Simulation summary

compound & case & theory & remark & log10 of the reactive sticking probability at 300 °C, assuming no blocking by the layer \\
\hline
Ir(acac)3* ⟶ Ir(CH$_{3}$C(O)CC(CH$_{3}$)O)(acac)2* + H* over Ir(211) at an acac precoverage of 1.1 nm⁻² & 1.82 nm² cell, acac: acetylacetonate & harmonic transition-state theory on RPBE//rev-vdW-DF2 & any barrier to entering the layer is left out; may be too fast, as any rise to the separated fragments isn't counted & -24.2 \\